{"formula": "ordered Ba0.5Sr0.5HfO3", "sg": "P4/mmm, #123", "xc": "r2SCAN", "magnetic moment per atom [μ_B/atom]": 0.00}